{"compound": "K2AsS3", "space_group": "C2/m", "method": "DFT (r2SCAN)", "net magnetization [μB per atom]": 0.00}